Calculated properties

Task: estimate the r2SCAN result for Be on In's site next to P on In's site in zinc-blende InP (space group F-43m) (charge -1, Cs symmetry, local vibrational mode: the 12th highest of 13 found about its light atoms, in a phonon gap) (remark: further local modes may be missing; the cell may be too small).
Answer: share of the mode's kinetic energy (on a P 2.90 Å from the defect's P) 0.28, share of the mode's kinetic energy (on the defect's P) 0.11, share of the mode's kinetic energy (on a nearby In, the highest in share of 3 such) 0.10, share of the mode's kinetic energy (on a nearby In, the 2nd highest in share of 3 such) 0.09, share of the mode's kinetic energy (on a nearby In, the 3rd highest in share of 3 such) 0.09 and share of the mode's kinetic energy (on a P 2.32 Å from the defect's P, the higher in share of 2 such) 0.07

Q: What does r2SCAN give for N on O's site next to a vacancy of La in hexagonal La2O3 (space group P-3m1) (charge +4, at a 4-fold site of O, C1 symmetry, local vibrational mode: the 3rd highest of 6, mostly of atoms other than the defect's N)?
A: The share of the mode's kinetic energy (on an O 1.28 Å from the defect's N) is 0.42, the share of the mode's kinetic energy (on an O 1.24 Å from the defect's N, the higher in share of 2 such) is 0.28, the share of the mode's kinetic energy (on an O 1.24 Å from the defect's N, the lower in share of 2 such) is 0.28 and the share of the mode's kinetic energy (on the defect's N) is 0.03.

Q: What does r2SCAN give for C_Si-C_Si in beta-SiC (3C polytype, charge +1, Cs symmetry, local vibrational mode: the 4th highest of 5, in a phonon gap)?
A: The share of the mode's kinetic energy (on a C 1.68 Å from the defect's C, the higher in share of 2 such) is 0.33, the share of the mode's kinetic energy (on a C 1.68 Å from the defect's C, the lower in share of 2 such) is 0.21, the share of the mode's kinetic energy (on the defect's C with the longer distance to its nearest C) is 0.15 and the share of the mode's kinetic energy (on a C 1.69 Å from the defect's C) is 0.04.

Q: What does r2SCAN give for P on Se's site next to a vacancy of W in 2H-WSe2 (space group P63/mmc) (2H polytype, at the measured lattice, charge -1, Cs symmetry, local vibrational mode: the highest of 2) (remark: the ground state's spin is unsure)?
A: The share of the mode's kinetic energy (on the defect's P) is 0.82, the share of the mode's kinetic energy (on a Se 2.33 Å from the defect's P) is 0.09, the share of the mode's kinetic energy (on a W 2.42 Å from the defect's P, the higher in share of 2 such) is 0.05, the share of the mode's kinetic energy (on a W 2.42 Å from the defect's P, the lower in share of 2 such) is 0.04 and the angle of the motion from the c axis (for the defect's P) is 34 degrees.

Q: What does r2SCAN give for Si on Ga's site next to interstitial N in wurtzite GaN (space group P63mc) (charge +1, Cs symmetry, local vibrational mode: the 11th highest of 11, in a phonon gap)?
A: The share of the mode's kinetic energy (on an N 1.76 Å from the defect's Si) is 0.04 and the angle of the motion from the c axis (for the defect's Si) is 29 degrees.

Task: estimate the r2SCAN result for B on Ga's site next to interstitial H in zinc-blende GaAs (space group F-43m) (charge +1, Cs symmetry, local vibrational mode: the 4th highest of 6) (remark: the structure may be metastable in r2SCAN).
Answer: share of the mode's kinetic energy (on the defect's B) 0.93, share of the mode's kinetic energy (on an As 2.18 Å from the defect's B, the higher in share of 2 such) 0.02, share of the mode's kinetic energy (on an As 2.18 Å from the defect's B, the lower in share of 2 such) 0.02 and angle of the motion from a ⟨110⟩ direction (for the defect's B) 0 degrees

Task: estimate the r2SCAN result for Ge on Al's site next to interstitial N in wurtzite AlN (space group P63mc) (charge -2, Cs symmetry, local vibrational mode: the highest of 2, mostly of atoms other than the defect's N).
Answer: share of the mode's kinetic energy (on an N 2.38 Å from the defect's N) 0.72, share of the mode's kinetic energy (on a nearby Al) 0.11 and share of the mode's kinetic energy (on the defect's N) 0.09

Q: What does r2SCAN give for Si_Y-Si_Y in bixbyite Y₂O₃ (charge +2, C1 symmetry, local vibrational mode: the 5th highest of 8)?
A: The share of the mode's kinetic energy (on an O 1.69 Å from the defect's Si, the 4th highest in share of 4 such) is 0.04 and the angle of the motion from a ⟨100⟩ direction (for one of the defect's two Si) is 20 degrees.